Crystal	Case	Theory	Remark	G(reactant complex) − G(separated reactants) at 25 °C [kJ mol⁻¹]	Gibbs free energy change at 25 °C from the separated reactants to transition state 1 (Si-O bond-forming step) [kJ mol⁻¹]	Free energy of intermediate 1 (adduct) at 25 °C with respect to the separated reactants [kJ mol⁻¹]	Relative Gibbs energy of TS2 (2 H transfers, 25 °C, separated reactants = 0) [kJ mol⁻¹]	G_rel of intermediate 2 (adduct, 25 °C, reference: reactants at infinite separation) [kJ mol⁻¹]	ΔG(separated reactants → adduct IM3) at 25 °C [kJ mol⁻¹]
the aqueous cleavage of the Si-N bond of Si(NHSiH3)2F-NHSiH3 (a cluster model of silicon nitride) by water (helped by HF)	3 further explicit waters, etchant at 1 mol/L, associative path	PBE0-D3(BJ)/SMD//B3LYP-D4	this method missed its lab check	27.0	56.9	47.5	55.9	23.4	25.1